The niobium-yttrium pair (NbHf–YHf) in monoclinic HfO2 (ground-state structure at each charge state q) was studied in DFT (r2SCAN) (remark: the supercell may bias an open shell's anisotropy; not checked against measurements), where its lowest principal elastic dipole moment at charge -1 and E_F = E_v (positive sign: defect expands the lattice) equals 5.0 eV, its middle of the three eigenvalues of the elastic dipole P, charge state q = -1, Fermi level pinned at the VBM, P > 0 for expansion equals 7.1 eV and its maximum eigenvalue of the elastic dipole tensor P_ij for q = -1 and E_F = E_VBM (positive = expansive) equals 10.9 eV.